Calculated properties

optB88-vdW gives Sn_Pt in PtTe (R3̄m) (doped with 25% tin) a density of states N(E) averaged over approximately E_F ± 0.4 eV of 0.574 states/eV per atom.

DFT-r2SCAN gives a neutral Se-on-Hf antisite (next to 2 S and 4 Se) in a sheet of HfSSe (36-atom cell) a calculated maximum gap around the Fermi energy of 1.379 eV and a calculated E_gap (HOMO-LUMO) of 1.379 eV.